Simulation summary

When CrO8Sr4Ta in Cmmm, no. 65 is calculated with HSE, the optical permittivity ε_opt is 3.95, the RI is 1.99, the birefringence is 0.013, the optical reflectivity at photon energies below E_g is 0.109 and the α_e is 23.0 Å³ per formula unit.

When hole-type charge carriers in CuInS2 in R3m, no. 160 is calculated with r2SCAN with spin–orbit coupling (remark: The undoped crystal's own electrons and holes change the coefficient by 10 μV/K or more up to 10²⁰ per cm³ at 300 K, up to 10²⁰ at 600 K and up to 10²¹ at 900 K, and the second set's often at heavier doping and lower temperature too. Those values, of which some even have their sign reversed, hang on the overlap, and on giving electrons and holes the same relaxation time. r2SCAN can close a real gap. HSE06 gives these bands a gap of 0.02 eV), the (S²σ/τ)_max at T = 300 K is 10 ×10¹⁰ W/(m K² s), the (S²σ/τ)_max at T = 600 K is 22 ×10¹⁰ W/(m K² s) and the (S²σ/τ)_max at T = 900 K is 29 ×10¹⁰ W/(m K² s).

When F12Sb2Zn in P-1, no. 2 is calculated with r2SCAN+rVV10 and r2SCAN, the Fröhlich α (electrons) is 3.62, the e⁻ polaron binding energy is 172 meV, the electron polaron mass is 1.5 m_e and the effective longitudinal optical phonon frequency is 45 meV.

We ran r²SCAN on BLa3S6 in Cmc21, no. 36 and found that its 1D u_rms(La) at 0 K is 0.038 angstrom, its 1D u_rms(B) at 0 K is 0.061 angstrom and its 1D u_rms(S) at 0 K is 0.053 angstrom.